Simulation summary

We ran r²SCAN on Ba2Zn3 (Cmcm) and found that its avg. Bader charge (Ba) is 1.09 e and its avg. Bader charge (Zn) is -0.72 e. When LaPt9In2 (R-3m) is calculated with r²SCAN, the ΔEf is -0.57 eV/atom. We ran r²SCAN+U on CuZn2F6 (Pnnm) and found that its Bader volume averaged over Cu sites is 8.8 Å³, its Bader volume averaged over Zn sites is 8.8 Å³ and its Bader volume averaged over F sites is 13.7 Å³. When BaWN3 (P1) is calculated with r²SCAN, the hole effective mass at 17° from [10−1] is 0.59 m₀, the mh* (10° from a) is 1.9 m₀ and the hole effective mass along b* is 12 m₀.